Calculated properties

amorphous Ga-Zn oxide (Ga:Zn = 1:1), O atom (bonded to 2 Ga and 1 Zn; 2.80 Å from the defect) at an O vacancy holding two H (charge 0; as two H on metals; the missing O was bonded to 2 Ga and 1 Zn; nearest metals Ga at 1.7 Å, Ga at 2.0 Å, Zn at 2.4 Å, Zn at 3.0 Å and Zn at 3.3 Å) | r2SCAN (remark: such values missed their lab check; a learned potential made the glass) | quadrupole coupling C_Q of ¹⁷O 5.26 MHz | field-gradient asymmetry η 0.16
corundum (Al2O3), Al self-interstitial (Al_i), M_tot = 0 μ_B at q = +3, M_tot = 1 μ_B at q = +2 | DD-r2SCAN (remark: one charge is never the lowest (negative U)) | mass-weighted displacement ΔQ between the charge states (+3/+2) 2.87 amu^½ Å | largest displacement of an atom between the charge states (+3/+2) 0.30 Å